First-principles data

When the (110) surface of LiBe₄In₄Al₅Si₆N₂₀ (Pc) is calculated with r²SCAN (remark: may be polar), the surface energy σ is 2.12 J/m^2.